According to HSE, Co4GeMn3 (I4/mmm) (+1.6% biaxial strain parallel to (100), zero out-of-plane strain) has a magnetic moment of 2.26 Bohr magnetons per atom.
According to TASK, CoAu2CuSn2 (Immm) (+1.5% uniaxial strain along [100]) (remark: not the ground state; doubtful: the run may have ended in a false, metastable or unconverged electronic or spin state) has a magnetic moment of 0.26 Bohr magnetons per atom.
According to GGA-PBEsol, Y3TiO (Pm-3m) has a magnetic moment of 0.21 Bohr magnetons per atom.
According to DFT-LDA, FeNi2ZnN (P4/mmm) has a magnetic moment of 0.33 Bohr magnetons per atom.